Simulation summary

When monoclinic Au$_{2}$GeSiY$_{2}$ (No. 8) is calculated with HSE06, the alloy formation enthalpy from the P63mc parent compounds YAuSi and YAuGe is 1.728 meV atom⁻¹.